| Compound | Symmetry | Case | Functional | Result |
|---|---|---|---|---|
| intermetallic WPt2Ni | I4/mmm | - | rev-vdW-DF2 | formation energy -0.25 eV per atom |
| BeZn4S5 (beryllium zinc sulfide) | I-4m2 | (001) biaxial strain, ε = +2.4% | DFT (r2SCAN) | lowest optical phonon at the zone centre (negative if imaginary) 74.45 cm⁻¹; mean electronic relative permittivity 5.335; long-wavelength refractive index (mean over directions) 2.310; birefringence (extraordinary less ordinary index) -0.026 |
| intermetallic ZrCuPdAu | Pmmm | - | DFT (LDA) | density of states within about 0.2 eV of the Fermi level 1.088 states/eV per atom; mean Fermi velocity 2.721 10⁵ m/s |
| Cu2CdSiSTeSe2 | Cm | - | DFT-PBEsol | formation energy -0.34 eV per atom |